orthorhombic BeHgCdO$_3$ in Imm2, #44 by rSCAN (remark: doubtful: it includes the strain energy of another functional's geometry) -> formation energy from the elements -1.30 eV per atom
monoclinic SrSnSe$_2$ in Cm, #8 by DFT (LDA) -> theoretical minimum direct band gap 0.531 eV